r2SCAN+rVV10 predicts that a corundum-type Cr2O3(01-12)/tetragonal ZnGa2S4(100) stack has a separation work of 0.478 J m-2, a smallest cross-interface atomic separation of 2.41 Å and a dipole potential step across the interface of 0.445 eV. r2SCAN+rVV10 predicts that Fm-3m HfN(100) on P-3m1 ZrSe2(0001), fit 2 (remark: this method failed a lab check: work of separation) has a separation work of 1.56 J m-2. r2SCAN+rVV10 gives a monoclinic NbSb2(20-1)/rhombohedral Sb(0001) stack a separation work of 0.566 J m-2, a smallest cross-interface atomic separation of 2.91 Å and a contact potential difference Φ(NbSb2) − Φ(Sb) of 0.539 eV. r2SCAN+rVV10 gives P63/mcm Ti5Si3(10-10) on Cmc21 Si2N2O(110) (remark: this method failed a lab check: work of separation) a separation work of 2.89 J m-2. r2SCAN+rVV10 predicts that a tetragonal SrCu2O2(100)/HfO2(010) (Pbca) stack has a separation work of 1.65 J m-2 and a smallest cross-interface atomic separation of 1.85 Å. r2SCAN+rVV10 gives a body-centered cubic Nb(100)/tetragonal In2S3(001) stack (remark: this method failed a lab check: work of separation) a separation work of 2.93 J m-2. r2SCAN+rVV10 gives P6/mmm SrAg5(11-21) on Cmcm Fe3Al2Si4(010) a separation work of 2.10 J m-2, a smallest cross-interface atomic separation of 2.52 Å and a contact potential difference Φ(SrAg5) − Φ(Fe3Al2Si4) of -0.348 eV. r2SCAN+rVV10 gives a hexagonal NbSi2(10-11)/cubic La(100) stack, fit 3 a separation work of 2.67 J m-2, a smallest cross-interface atomic separation of 2.84 Å and a contact potential difference Φ(NbSi2) − Φ(La) of 1.81 eV.